compound & method & remark & index of refraction at 633 nm \\
\hline
melt-quenched amorphous (In$_2$O$_3$)$_{0.681}$(HfO$_2$)$_{0.319}$ & r2SCAN with HSE06's shift & a learned potential made the glass & 2.094 \\
amorphous Sn39Zn36Ga25 oxide & r2SCAN with HSE06's shift & a learned potential made the glass & 2.022 \\
melt-quenched amorphous Si$_{57}$H$_{30}$N$_{13}$ (density 2.088 g/cm³) & r2SCAN with HSE06's shift & a learned potential made the glass; this method failed a lab check: refractive index & 3.116 \\
amorphous B45N29H26 at 2.031 g/cm³ & r2SCAN with HSE06's shift & a learned potential made the glass; this method failed a lab check: refractive index & 2.151 \\
melt-quenched amorphous Si$_{92}$O$_8$ (at.%, density 2.261 g/cm³) & r2SCAN with HSE06's shift & a learned potential made the glass; this method failed a lab check: refractive index & 4.087 \\
melt-quenched amorphous (Ga$_2$O$_3$)$_{0.887}$(ZnO)$_{0.113}$ & r2SCAN with HSE06's shift & a learned potential made the glass & 1.895 \\
melt-quenched amorphous Si$_{51}$N$_{31}$C$_9$H$_9$ (density 2.381 g/cm³) & r2SCAN with HSE06's shift & a learned potential made the glass; this method failed a lab check: refractive index & 2.528 \\
melt-quenched amorphous B$_{45}$Si$_{39}$H$_{16}$ (density 1.946 g/cm³) & r2SCAN with HSE06's shift & a learned potential made the glass; this method failed a lab check: refractive index & 3.304 \\